[PET-OMAD-S (machine-learned potential)] Cs2HgClBr3 (space group Immm), -0.5% biaxial strain in the (100) plane: E_strained − E_unstrained = 0.203 meV per atom, average in-plane stress (tensile positive) = -0.176 GPa
[r²SCAN] CuAgHgSnS4 (space group I-4): lattice parameter along the a axis = 5.737 Å, unit-cell parameter c = 11.15 Å, mass per unit volume = 5.604 g cm⁻³, average nearest-neighbour interatomic distance = 2.378 Å